According to optB88-vdW//rev-vdW-DF2, Co2P (space group Pnma) (remark: a lower electronic state may exist; only collinear orders in a small cell were searched) has a total magnetization per formula unit of 0.25 μB and a maximum local magnetic moment of 0.15 μB.